| formula | symmetry | functional | remark | result |
|---|---|---|---|---|
| CuBi2S4 | C2/m | r2SCAN | - | mass per unit volume 6.361 g/cc; average nearest-neighbor distance ⟨dNN⟩ 2.480 angstrom; lattice parameter a 12.39 angstrom; unit-cell parameter b 3.981 angstrom; c 14.25 angstrom; lattice angle β of the conventional cell 115.1 deg |
| Cr3Zr4C2N5 | R3m | r2SCAN | - | mass per unit volume 6.627 g/cc; average nearest-neighbor distance ⟨dNN⟩ 2.198 angstrom; lattice parameter a 3.179 angstrom; c 52.81 angstrom; mean Zr-site bond distance (CN = 6) 2.270 angstrom |
| ordered In0.5Ga0.5Bi | P-4m2 | r2SCAN | - | mass per unit volume 7.093 g/cc; average nearest-neighbor distance ⟨dNN⟩ 2.810 angstrom; lattice parameter a 4.630 angstrom; c 6.580 angstrom; mean Bi-site bond distance (CN = 4) 2.841 angstrom |
| Mo2ZrS8 | P-3m1 | r²SCAN+D3(BJ) | - | mass per unit volume 3.237 g/cc; average nearest-neighbor distance ⟨dNN⟩ 2.199 angstrom; lattice parameter a 7.217 angstrom; c 6.136 angstrom; d_avg (S site to first-shell neighbours) 2.182 angstrom |
| SeS2 | Pa-3 | r²SCAN+D3(BJ) | - | mass per unit volume 4.049 g/cc; average nearest-neighbor distance ⟨dNN⟩ 2.522 angstrom; lattice parameter a 6.169 angstrom; smallest separation between any selenium atom and another atom 2.522 angstrom |
| Ni2Co6Ru | Immm | r2SCAN | doubtful: two programs disagree under PBEsol | mass per unit volume 9.471 g/cc; average nearest-neighbor distance ⟨dNN⟩ 2.449 angstrom; unit-cell parameter b 7.564 angstrom; mean Ru-site bond distance (CN = 12) 2.542 angstrom |
| Ga2CoSSe3 | P1 | HSE06 | not the ground state | mass per unit volume 4.712 g/cc; average nearest-neighbor distance ⟨dNN⟩ 2.355 angstrom; lattice parameter a 5.508 angstrom; unit-cell parameter b 5.539 angstrom; c 6.637 angstrom; mean Co-site bond distance (CN = 4) 2.424 angstrom |
| AuSb3O6 | P2/m | PBEsol | - | mass per unit volume 7.389 g/cc; average nearest-neighbor distance ⟨dNN⟩ 2.090 angstrom; lattice parameter a 4.003 angstrom; unit-cell parameter b 5.486 angstrom; c 6.820 angstrom; lattice angle β of the conventional cell 98.96 deg |